With PBEsol, we obtain for rhombohedral Zr<sub>3</sub>HfS<sub>6</sub>Se<sub>2</sub> (R-3m) (on the lattice of TiZr3S6Se2) a bulk modulus of 49 GPa. Calculations on tetragonal AlCu<sub>4</sub>Lu<sub>5</sub> (P4/mmm) with PET-OMat-S (machine-learned potential) yield a bulk modulus of 75 GPa. With MACE-MPA-0 (machine-learned potential), we obtain for orthorhombic Pt<sub>2</sub>PdBaO<sub>6</sub> (Cmmm) a bulk modulus of 138 GPa. With HSE06, we obtain for monoclinic KRbGe<sub>2</sub>H<sub>6</sub> (Pm) a bulk modulus of 11 GPa. With PET-OMAD-S (machine-learned potential), we obtain for rhombohedral InHf<sub>2</sub>N (R3m) a bulk modulus of 140 GPa. Calculations on tetragonal PtFe<sub>2</sub>B<sub>2</sub> (P4/mbm) with LDA yield a bulk modulus of 277 GPa. Calculations on Xe (Fm-3m) (at 4 GPa) with rVV10 yield a bulk modulus of 27 GPa. Experiment gives Xe (fcc, Fm-3m) at ambient pressure a bulk modulus of 3.6 GPa. Calculations on trigonal Pt<sub>7</sub>Ru<sub>2</sub> (P-31m) with r2SCAN yield a bulk modulus of 285 GPa. With r2SCAN, we obtain for cubic Al<sub>2</sub>In<sub>6</sub>O (Fm-3m) (on the lattice of Sc6Al2O) a bulk modulus of 103 GPa. With PBEsol, we obtain for rhombohedral HfGa<sub>2</sub>BaO<sub>6</sub> (R-3) a bulk modulus of 108 GPa. Calculations on tetragonal Ni<sub>4</sub>Co<sub>15</sub>Fe (P4/mmm) with MEAM (force field) yield a bulk modulus of 210 GPa. With PBEsol, we obtain for trigonal Bi<sub>2</sub>TaHf<sub>3</sub>As<sub>2</sub> (P3m1) (on the lattice of Hf3ZrBi2As2) a bulk modulus of 106 GPa. Calculations on tetragonal Zr<sub>2</sub>LaAg<sub>3</sub> (P4/mmm) with SevenNet-l3i5 (machine-learned potential) yield a bulk modulus of 77 GPa. Calculations on Ga4As3N (Pm-3m) with BEEF-vdW yield a bulk modulus of 70 GPa. Calculations on orthorhombic SnIn<sub>3</sub>Pd<sub>2</sub>Cu<sub>2</sub> (Pmm2) with MACE-MPA-0 (machine-learned potential) yield a bulk modulus of 73 GPa. Calculations on orthorhombic Pt<sub>3</sub>Ti<sub>2</sub> (Cmcm) with PET-OMat-S (machine-learned potential) yield a bulk modulus of 185 GPa. With MACE-MPA-0 (machine-learned potential), we obtain for orthorhombic Ga<sub>4</sub>InAlAu<sub>2</sub>La<sub>2</sub> (Pmm2) a bulk modulus of 75 GPa. With MACE-MPA-0 (machine-learned potential), we obtain for tetragonal Al<sub>6</sub>MoNb (P4/mmm) a bulk modulus of 158 GPa. With r2SCAN, we obtain for cubic TlSrO<sub>3</sub> (Pm-3m) (on the lattice of BaTlO3) a bulk modulus of 93 GPa. With MACE-MPA-0 (machine-learned potential), we obtain for rhombohedral Nb<sub>3</sub>HfC<sub>3</sub>Si (R3m) a bulk modulus of 233 GPa. With r2SCAN, we obtain for cubic CdIr<sub>7</sub> (Fm-3m) a bulk modulus of 324 GPa. With PET-MAD-S 1.6 (machine-learned potential), we obtain for cubic Ga<sub>4</sub>AsBi<sub>3</sub> (P-43m) a bulk modulus of 47 GPa. Calculations on tetragonal Cu<sub>3</sub>Co<sub>4</sub> (I4/mmm) with PET-OMat-S (machine-learned potential) yield a bulk modulus of 166 GPa. Calculations on CuMgSe2 (Cmc21) with PET-OMat-S (machine-learned potential) yield a bulk modulus of 52 GPa.